DFT results

| Compound | Space group | Functional | Calculated direct gap Eg,dir [eV] |
|---|---|---|---|
| CaSrTi₂O₆ | P4mm, No. 99 | PBEsol | 2.408 |